clean GaSb(110), reaction PH3(g) → PH2* + H* (dissociative adsorption; PH2 goes to the Ga atom and H to the Sb atom) at two bonded surface atoms (bare Ga and bare Sb), 1.58 nm² cell by r2SCAN+rVV10 => P-Ga internuclear distance across the new bond in the optimized product structure 2.33 angstrom, H-Sb internuclear distance across the new bond in the optimized product structure 1.77 angstrom